Al2SiS(110) slab (I-42d), 7.8 Å thin film
functional: HSE06
ionization potential (IP): 5.47 eV

AgHS (Ama2), (110) surface, 8.6 Å film
functional: HSE12s
ionization potential (IP): 6.21 eV

Mg2PbS3(11-20) slab (P-3m1), 9.5 Å thin film
functional: r2SCAN+D3(BJ)
ionization potential (IP): 4.66 eV

PtS2 (Fd-3m), (001) surface, 10.0 Å film
functional: HISS+SOC
ionization potential (IP): 6.52 eV